Q: What does harmonic transition-state theory on RPBE//rev-vdW-DF2 give for the decomposition of surface-bound Si2H6 to surface-bound SiH3SiH2 and H on Mo(110) with 6.2 coadsorbed I atoms per nm² (surface cell area 1.12 nm²) (remark: any barrier to entering the layer is left out; the saddle is mainly another motion than the bond's breaking; may be too fast, as any rise to the separated fragments isn't counted; a reactant or product has no intact minimum)?
A: The log10 of the reactive sticking coefficient at 300 °C, neglecting site blocking by the layer is -12.1.

Q: What does harmonic transition-state theory on rev-vdW-DF2 give for HCOOH* → HCO* + OH* on PF3/Rh(111) (PF3 precoverage = 3.0 nm⁻²) (surface cell area 1.01 nm²) (remark: this method missed its lab check on clean surfaces' barriers; the barrier may be too high, as the path starts above the reactants' lowest state; any barrier to entering the layer is left out)?
A: The log10 of the reactive sticking coefficient at 300 °C, neglecting site blocking by the layer is -2.6.

Task: estimate the harmonic transition-state theory on r2SCAN+rVV10//rev-vdW-DF2 result for the reaction CH3OH* → CH2OH* + H* on Ir(211) precovered with 1.8 CH2CHCH2 per nm² (1.09 nm² cell) (remark: the same calculation in rev-vdW-DF2 missed its lab check on clean surfaces' barriers; any barrier to entering the layer is left out).
Answer: log10 of the reactive sticking coefficient at 300 °C, neglecting site blocking by the layer -0.1

Q: What does harmonic transition-state theory on r2SCAN+rVV10//rev-vdW-DF2 give for the reaction Ru(EtCp)2* → Ru(cyclo[C(CH2CH3)CCHCHCH])(EtCp)* + H* on Ru(10-15) precovered with 11.8 H per nm² (1.69 nm² cell) (remark: the same calculation in rev-vdW-DF2 missed its lab check on clean surfaces' barriers; may be too fast, as any rise to the separated fragments isn't counted)?
A: The log10 of the reactive sticking coefficient at 300 °C, neglecting site blocking by the layer is 0.0.

Task: estimate the harmonic transition-state theory on RPBE//rev-vdW-DF2 result for the reaction Mo(C6H6)2* → Mo(C6H6)* + C6H6* on Si-terminated tetragonal MoSi2(112) precovered with 4.8 CH3 per nm² (1.65 nm² cell) (remark: the barrier may be too high, as the path starts above the reactants' lowest state; the layer rearranges into a higher form than its reference, and a lower one may exist; the path may rise further; only an estimate, as no saddle converged; may be too fast, as any rise to the separated fragments isn't counted).
Answer: log10 of the reactive sticking coefficient at 300 °C, neglecting site blocking by the layer -27.7

Q: What does harmonic transition-state theory on r2SCAN+rVV10//rev-vdW-DF2 give for the reaction CoCp(CO)2* → Co(CO)2* + (Cp)* on Si-terminated CoSi2(111) precovered with 2.0 (Cp) per nm² (surface cell area 1.49 nm²) (remark: the same calculation in rev-vdW-DF2 missed its lab check on clean surfaces' barriers; the layer rearranges into a higher form than its reference, and a lower one may exist; the search may have missed a lower arrangement of the layer; any barrier to entering the layer is left out; DFT didn't follow the whole path; may be too fast, as any rise to the separated fragments isn't counted)?
A: The log10 of the reactive sticking coefficient at 300 °C, neglecting site blocking by the layer is -8.0.